| Compound | Space group | Case | Method | Remark | Result |
|---|---|---|---|---|---|
| rhombohedral AlInS$_3$ | R3c, rhombohedral | - | revPBE | doubtful: it includes the strain energy of another functional's geometry | energy of mixing from Al2S3 and In2S3 in the R-3c structure 33.20 meV/atom |
| TaNb7N8 | Pmm2 | V substituting for Nb (site 5 of 7), 14.3% V | DFT-PBEsol | - | lattice constant a 2.937 Å; lattice constant b 5.465 Å; lattice constant c 10.15 Å; mean distance from the doped site to its 6 nearest neighbours 2.138 Å; change in volume per atom -2.259 % |
| trigonal Sc$_2$InAlN$_4$ | P3m1, trigonal | (11$\bar{2}$0) slab, 6.9 Å thick | HSEsol | - | ionization energy 5.19 eV |
| RbBH$_4$ | - | slab model of the (001) surface, thickness ≈ 10 Å, indices referred to the ordered cell, Cl substituted for the outermost H | DFT-HSE06 | - | computed band gap 2.41 eV |